Computed values

| Compound | Space group | Case | Functional | Remark | Result |
|---|---|---|---|---|---|
| GaP (gallium phosphide) | - | P_{Ga}, charge +1, spin 1/2, about C3v symmetry, nucleus: Ga with 4 P at 2.36 to 2.37 Å, 9.86 Å from the atom with the most spin, mean of 3 alike | hybrid DFT (HSE06) | - | atomic spin population (Voronoi partitioning) 0.004 electrons; p-projected spin magnetization within the atom's PAW sphere 0.002 electrons |
| zinc blende SiGe | - | Nb_{Si}, an ordered alloy, charge 0, spin 1/2, about D2d symmetry, nucleus: Si with 4 Ge at 2.39 to 2.40 Å, 3.97 Å from the atom with the most spin, mean of 8 alike | PBEsol on HSE06 geometries | - | atomic spin population (Voronoi partitioning) 0.012 electrons |
| 4H-silicon carbide | P6_3mc, hexagonal | (Be_{Si}–As_{Si}) defect complex, 4H polytype, charge 0, spin 1/2, on the hexagonal site of Si and the quasi-cubic site of Si, about C1 symmetry, nucleus: Si with 4 C at 1.86 to 1.90 Å, 1.86 Å from the atom with the most spin, the 2nd highest in isotropic coupling's size of 3 such | hybrid DFT (HSE06) | - | atomic spin population (Voronoi partitioning) 0.006 electrons; spin-up minus spin-down s occupation in the atom's PAW sphere -0.003 electrons; p-projected spin magnetization within the atom's PAW sphere -0.006 electrons; d-orbital spin population in the atom's PAW sphere 0.009 electrons |
| ferroelectric orthorhombic hafnium oxide | - | (H_{i}–Al_{Hf}) defect complex, charge -1, spin 1/2, about C1 symmetry, nucleus: Hf with 7 O at 2.05 to 2.23 Å, 3.44 Å from the atom with the most spin | PBEsol on HSE06 geometries | this charge is never the stable one; the electron may be partly the host's own | atomic spin population (Voronoi partitioning) 0.026 electrons |
| cubic yttrium oxide | - | Fe_{Y}, charge -1, spin 2, on the Y site with 6 O at a mean 2.28 Å, about Ci symmetry, nucleus: Fe with 6 O at 2.22 to 2.31 Å, part of the defect and with the most spin | hybrid DFT (HSE06) | - | atomic spin population (Voronoi partitioning) 3.767 electrons; spin-up minus spin-down s occupation in the atom's PAW sphere 0.015 electrons; p-projected spin magnetization within the atom's PAW sphere 0.012 electrons; d-orbital spin population in the atom's PAW sphere 3.684 electrons |
| zinc-blende GaAs | F-43m | B on Ga's site next to Ga on As's site, charge +1, spin 1/2, about Cs symmetry, nucleus: Ga with 4 As at 2.45 to 2.48 Å, 6.08 Å from the atom with the most spin, mean of 2 alike | r2SCAN on HSE06 geometries | probably depends on the cell's size | atomic spin population (Voronoi partitioning) 0.014 electrons |
| rutile titanium dioxide | - | Tc_{Ti}, charge -1, spin 1, about D2h symmetry, nucleus: Ti with 6 O at 1.86 to 2.05 Å, 2.84 Å from the atom with the most spin, mean of 2 alike | hybrid DFT (HSE06) | - | atomic spin population (Voronoi partitioning) -0.038 electrons; p-projected spin magnetization within the atom's PAW sphere -0.001 electrons; d-orbital spin population in the atom's PAW sphere -0.038 electrons |
| rutile tin dioxide | - | (V_{Sn}–Ta_{Sn}) defect complex, charge -2, spin 1/2, about C1 symmetry, nucleus: Sn with 6 O at 2.05 to 2.08 Å, 3.98 Å from the atom with the most spin | hybrid DFT (HSE06) | - | atomic spin population (Voronoi partitioning) 0.000 electrons |
| diamond (carbon) | - | (Si_{C}–N_{C}) defect complex, charge 0, spin 1/2, about Cs symmetry, nucleus: Si with 1 N at 1.65 Å and 3 C at 1.73 to 1.74 Å, part of the defect, 2.7 Å from the atom with the most spin | PBEsol on HSE06 geometries | - | atomic spin population (Voronoi partitioning) 0.006 electrons |
| diamond cubic Si | Fd-3m | S on Si's site, charge +1, spin 1/2, about Td symmetry, nucleus: Si with 4 Si at 2.36 to 2.37 Å, 5.87 Å from the atom with the most spin, mean of 12 alike | hybrid DFT (HSE06) | - | atomic spin population (Voronoi partitioning) 0.006 electrons; spin-up minus spin-down s occupation in the atom's PAW sphere 0.001 electrons; p-projected spin magnetization within the atom's PAW sphere 0.001 electrons |
| HfZrO4 (HZO) | Pc, monoclinic | (Sc_{Hf}–F_{O}) defect complex, polar orthorhombic phase, Hf and Zr in alternate (001) planes, charge -1, spin 1/2, on the O site with 2 Hf and 1 Zr at a mean 2.11 Å, about C1 symmetry, nucleus: Sc with 6 O at 2.11 to 2.34 Å and 1 F at 2.13 Å, part of the defect, 3.97 Å from the atom with the most spin | hybrid DFT (HSE06) | - | atomic spin population (Voronoi partitioning) 0.002 electrons; d-orbital spin population in the atom's PAW sphere 0.001 electrons |
| beta-silicon nitride | - | (Ge_{Si}–Ge_{Si}) defect complex, charge -1, spin 1/2, about C1 symmetry, nucleus: Si with 4 N at 1.73 to 1.74 Å, 4.51 Å from the atom with the most spin | PBEsol on HSE06 geometries | this charge is never the stable one | atomic spin population (Voronoi partitioning) 0.006 electrons |
| zircon-type hafnium silicate | - | (Ti_{Hf}–Si_{Hf}) defect complex, charge -1, spin 1/2, about Cs symmetry, nucleus: Hf with 8 O at 2.13 to 2.33 Å, 3.47 Å from the atom with the most spin | PBEsol on HSE06 geometries | - | atomic spin population (Voronoi partitioning) 0.005 electrons |
| rutile germanium dioxide | - | Au_{Ge}, charge 0, spin 1/2, about C2h symmetry, nucleus: Au with 6 O at 1.96 to 2.10 Å, part of the defect and with the most spin | hybrid DFT (HSE06) | - | atomic spin population (Voronoi partitioning) 0.440 electrons; spin-up minus spin-down s occupation in the atom's PAW sphere -0.008 electrons; p-projected spin magnetization within the atom's PAW sphere -0.012 electrons; d-orbital spin population in the atom's PAW sphere 0.447 electrons |
| MgO (magnesium oxide) | - | Cu_{Mg}, charge 0, spin 1/2, about D4h symmetry, nucleus: Cu with 6 O at 2.03 to 2.16 Å, part of the defect and with the most spin | DD-PBE0 on HSE06 geometries | - | atomic spin population (Voronoi partitioning) 0.807 electrons |
| bixbyite indium oxide | Ia-3, cubic | (Zn_{In}–Sn_{In}) defect complex, charge +1, spin 1/2, on the In site with 6 O at a mean 2.19 Å and the In site with 6 O at a mean 2.19 Å, about C1 symmetry, nucleus: Sn with 6 O at 2.06 to 2.14 Å, part of the defect, 5.67 Å from the atom with the most spin | DD-PBE0 on HSE06 geometries | a lower, rearranged state exists | atomic spin population (Voronoi partitioning) 0.000 electrons |
| monoclinic zirconia | P2_1/c, monoclinic | (O_{i}–Nb_{Zr}) defect complex, charge -2, spin 1/2, about C1 symmetry, nucleus: Zr with 7 O at 2.05 to 2.38 Å, 3.42 Å from the atom with the most spin | PBEsol on HSE06 geometries | - | atomic spin population (Voronoi partitioning) 0.009 electrons |
| Ge (germanium) | - | (H_{i}–Sn_{Ge}) defect complex, at the measured lattice, charge 0, spin 1/2, about C3v symmetry, nucleus: Ge with 4 Ge at 2.45 Å, 6.26 Å from the atom with the most spin, mean of 3 alike | hybrid DFT (HSE06) | this charge is never the stable one; sensitive to the k-mesh | atomic spin population (Voronoi partitioning) 0.013 electrons; spin-up minus spin-down s occupation in the atom's PAW sphere 0.002 electrons; p-projected spin magnetization within the atom's PAW sphere 0.006 electrons |
| hexagonal La2O3 | P-3m1 | Si on La's site, charge 0, spin 1/2, about Cs symmetry, nucleus: La with 7 O at 2.37 to 2.84 Å, 3.92 Å from the atom with the most spin | DD-PBE0 on HSE06 geometries | this charge is never the stable one; probably depends on the cell's size | atomic spin population (Voronoi partitioning) 0.045 electrons |
| alpha-alumina | R-3c, rhombohedral | Co_{Al}, charge -2, spin 1, about C3 symmetry, nucleus: O with 4 Al at 1.81 to 2.08 Å, 4.23 Å from the atom with the most spin, mean of 3 alike | r2SCAN on HSE06 geometries | - | atomic spin population (Voronoi partitioning) 0.001 electrons |
| InP (indium phosphide) | - | (V_{P}–Mg_{In}) defect complex, charge +1, spin 1/2, about C3v symmetry, nucleus: P with 4 In at 2.52 to 2.59 Å, 2.52 Å from the atom with the most spin, mean of 3 alike | DD-PBE0 on HSE06 geometries | this charge is never the stable one | atomic spin population (Voronoi partitioning) 0.029 electrons |
| β-gallium oxide | C2/m, monoclinic | Mo_{Ga}, charge +1, spin 1, on the Ga site with 6 O at a mean 2.00 Å, about C1 symmetry, nucleus: Mo with 6 O at 1.94 to 2.11 Å, part of the defect and with the most spin | r2SCAN on HSE06 geometries | - | atomic spin population (Voronoi partitioning) 1.601 electrons |